Simulation summary

DFT-HSE06 run on Ca5BiPO2 (Cm, no. 8) finished: absorption edge at α = 10 μm⁻¹ = 2.577 eV, optical reflectivity at a wavelength of 589 nm = 26.70 %, optical constant n at 589 nm = 3.134, 589 nm extinction coefficient = 0.114, optical constant n at 193 nm = 1.527, 193 nm extinction coefficient = 1.615
PET-OMat-S (machine-learned potential) run on PbZnSeTe (P2/m, no. 10) finished: enthalpy of formation = -0.3 eV atom⁻¹